Calculated properties

At the r2SCAN+rVV10 level, AsH3 adsorbed on bare Pd(111) (coverage 0.95 per nm², intact) (remark: at best metastable, as a reacted form is lower in r2SCAN+rVV10) shows a shortest bond from adsorbate As to surface Pd of 2.55 Å and a largest change in As-H bond length on adsorption of 0.002 Å.